First-principles data

HISS run on an O vacancy near the interface of Al2O3 on In-terminated InP(001), 0.1 Å into the amorphous Al2O3 from interface 1, the upper cation-terminated (001) face of InP against Al2O3 (remark: one site in one model; one charge is only metastable; includes a wider rearrangement of the stack; the same calculation in HSE06 missed its lab check) finished: E(0/-1) − EV, with EV of InP = 2.03 eV, E(-1/-2) − EV, with EV of InP = 2.50 eV
HSE06 run on P vacancy near the interface between HfO2 and In-terminated InP(001), 4.9 Å into the InP from interface 2, the lower cation-terminated (001) face of InP against HfO2, at a site bonded to 4 In (remark: one site in one model; one charge is only metastable; this method missed its lab check) finished: E(-1/-2) − EV, with EV of InP = 1.66 eV, trap depth below the InP conduction band edge, -1/-2 transition = -0.34 eV, (-1/-2) charge transition level above the a-HfO2 VBM = 3.18 eV, E_CBM(a-HfO2) − ε(-1/-2) = 2.37 eV